| crystal | symmetry | method | direct-transition absorption onset at α = 1 × 10⁴ cm⁻¹ [eV] | theoretical absorption onset relative to the band gap [eV] | direct-transition absorption onset at α = 10 × 10⁴ cm⁻¹ [eV] | direct absorption coefficient at 589 nm [per μm] | maximum theoretical PV efficiency for a 0.5-micrometer-thick absorber (direct absorption only) [%] |
|---|---|---|---|---|---|---|---|
| triclinic K2Mn3O7 | P-1, no. 2 | r2SCAN+U shifted to the HSE06 gap | 3.46 | 0.06 | 3.98 | 0.00 | 1.4 |
| Na2BaInF8 | P2/m | r2SCAN shifted to the HSE06 gap | 4.39 | 1.74 | 4.69 | 0.00 | 2.9 |
| trigonal CaAgGaF6 | P-31c, no. 163 | r2SCAN shifted to the HSE06 gap | 5.31 | 0.69 | 7.88 | 0.00 | 0.0 |
| TlBi4F13 | I-4 | r2SCAN shifted to the HSE06 gap | 5.59 | 0.05 | 5.88 | 0.00 | 0.0 |
| Na2HfGe2O7 | P-1 | r2SCAN shifted to the HSE06 gap | 5.97 | 0.38 | 6.60 | 0.00 | 0.0 |
| trigonal CsRbTcF6 | P-31c, no. 163 | r2SCAN shifted to the HSE06 gap | 6.01 | 1.50 | 7.69 | 0.00 | 0.0 |
| monoclinic Nb3Sb3O13 | Cm, no. 8 | r2SCAN shifted to the HSE06 gap | 4.07 | 0.17 | 4.23 | 0.00 | 0.0 |
| BaLaCdNbO6 | P1 | r2SCAN shifted to the HSE06 gap | 4.80 | 0.12 | 5.27 | 0.00 | 0.0 |
| K4CoP2S8 | P-1 | r2SCAN+rVV10 shifted to the HSE06 gap | 3.09 | 0.06 | 4.62 | 0.00 | 1.3 |
| monoclinic La2Si2O7 | C2/m, no. 12 | r2SCAN shifted to the HSE06 gap | 6.80 | 0.58 | 6.96 | 0.00 | 0.0 |
| trigonal NiSnBr6 | P-31c, no. 163 | r2SCAN+U+rVV10 shifted to the HSE06 gap | 3.14 | 0.17 | 3.31 | 0.00 | 3.3 |
| monoclinic RbLiBi2Mo4O16 | C2/c, no. 15 | r2SCAN shifted to the HSE06 gap + spin-orbit coupling | 3.73 | 0.01 | 3.78 | 0.00 | 0.5 |
| monoclinic CaHI2 | C2/m, no. 12 | r2SCAN shifted to the HSE06 gap + spin-orbit coupling | 5.16 | 0.50 | 5.30 | 0.00 | 0.0 |
| monoclinic Na2InAcF8 | P2/m, no. 10 | r2SCAN shifted to the HSE06 gap | 7.09 | 0.29 | 7.80 | 0.00 | 0.0 |
| rhombohedral YSbO3 | R3m, no. 160 | r2SCAN shifted to the HSE06 gap | 4.90 | 0.13 | 4.98 | 0.00 | 0.0 |
| triclinic BaSnH2Cl8 | P-1, no. 2 | r2SCAN+rVV10 shifted to the HSE06 gap | 4.14 | 0.17 | 4.76 | 0.00 | 0.0 |
| CaSnO3 | Cmcm | r2SCAN shifted to the HSE06 gap | 4.41 | 0.08 | 5.31 | 0.00 | 0.0 |
| orthorhombic MgTi2O5 | Cmcm, no. 63 | r2SCAN shifted to the HSE06 gap | 4.59 | 0.07 | 5.88 | 0.00 | 0.0 |
| C18H15NO5 | Cc | r2SCAN+rVV10 shifted to the HSE06 gap | 4.16 | 0.03 | 5.05 | 0.00 | 0.0 |
| brucite (Mg(OH)2) | - | r2SCAN+rVV10 shifted to the HSE06 gap | 6.46 | 0.01 | 7.21 | 0.00 | 0.0 |
| monoclinic CuMg2V2O8 | P2_1/c, no. 14 | r2SCAN shifted to the HSE06 gap | 3.83 | 0.24 | 5.05 | 0.00 | 0.2 |
| monoclinic Na3CrH7 | Cm, no. 8 | r2SCAN shifted to the HSE06 gap | 4.80 | 0.28 | 5.77 | 0.00 | 0.0 |
| monoclinic Cs2RbGdF6 | P2_1/c, no. 14 | r2SCAN shifted to the HSE06 gap | 8.66 | 0.54 | 9.33 | 0.00 | 0.0 |
| monoclinic SrZnNpO5 | C2/c, no. 15 | r2SCAN shifted to the HSE06 gap | 4.35 | 0.70 | 4.49 | 0.00 | 0.1 |
| monoclinic KLiVF6 | C2, no. 5 | r2SCAN+U shifted to the HSE06 gap | 6.26 | 2.85 | 6.60 | 0.00 | 0.3 |
| orthorhombic RbCeCoF6 | Imma, no. 74 | r2SCAN+U shifted to the HSE06 gap | 4.71 | 0.32 | 8.68 | 0.00 | 0.0 |
| triclinic C32H34Cl4O6W2 | P-1, no. 2 | r2SCAN+rVV10 shifted to the HSE06 gap | 3.06 | 0.02 | 3.11 | 0.00 | 3.1 |
| BaLa2(Te3O8)(TeO3)2 | C2/c | r2SCAN shifted to the HSE06 gap | 4.77 | 0.27 | 4.89 | 0.00 | 0.0 |
| Ba3InSe4Br | I4/mcm | r2SCAN+rVV10 shifted to the HSE06 gap | 3.61 | 0.46 | 3.86 | 0.00 | 0.8 |
| Ca2MgV2O8·2H2O | P-1 | r2SCAN shifted to the HSE06 gap | 5.51 | 0.16 | 5.58 | 0.00 | 0.0 |
| trigonal Ba2CaO3 | P-3m1, no. 164 | r2SCAN shifted to the HSE06 gap | 3.82 | 0.16 | 5.21 | 0.00 | 0.2 |
| tetragonal Cs2(N3)Cl | P4/mbm, no. 127 | r2SCAN+rVV10 shifted to the HSE06 gap | 5.54 | 0.36 | 5.88 | 0.00 | 0.0 |